Calculated properties

r2SCAN meta-GGA predicts that H_i in a-In-Ga-Sn-O (In:Ga:Sn = 1:1:1) (+1 charge state, Ga–OH–In hydroxyl, d(Ga–O) = 1.91 Å, d(In–O) = 2.16 Å, d(H···O) = 1.93 Å to the next O) (remark: a learned potential made the glass; this method's wavenumbers just missed their lab check) has a calculated harmonic O-H stretch frequency of 3469 cm^-1, an O–H bond length of 0.979 Å and a QTAIM charge of H of 0.60 e. r2SCAN meta-GGA gives interstitial hydrogen in amorphous indium silicon oxide (In:Si = 5:1) (charge -1, H bonded to an O whose In neighbours lie at 2.22, 2.36, 2.51 Å, next O at 2.88 Å from the H) (remark: a learned potential made the glass; this method's wavenumbers just missed their lab check) a calculated harmonic O-H stretch frequency of 3710 cm^-1, an O–H bond length of 0.966 Å and a QTAIM charge of H of 0.52 e.